Computed values

Crystal & Symmetry & System & Functional & Calculated direct gap E$_g$,dir [eV] \\
\hline
Ga$_3$Al$_2$P$_5$ & R3m, no. 160 & - & PBE0 & 3.306 \\
Ba$_2$SnTiO$_6$ & P4mm, no. 99 & +4.5% shear strain between [001] and [100] & PBEsol & 3.059 \\